- the reaction Mo(cyclo[CCHCHCHCHCH])(CO)3* → Mo(CO)3* + cyclo[CCHCHCHCHCH]* on Mo(110): RPBE//rev-vdW-DF2 forward activation barrier from the adsorbed reactant 0.76 eV
- formation of AlH* and N(CH₃)₃* from AlH(N(CH₃)₃)* on the (0001)-oriented Ru surface: RPBE//rev-vdW-DF2 forward activation barrier from the adsorbed reactant 1.30 eV